First-principles data

At the r2SCAN level, a (01-11)-oriented Mg3Nb6O11 surface (space group P-3m1) (remark: may be polar) shows a surface energy of 1.7 J/m².
According to r2SCAN, a (101)-oriented HfTaSi surface (space group Fmmm) has a surface energy of 2.6 J/m².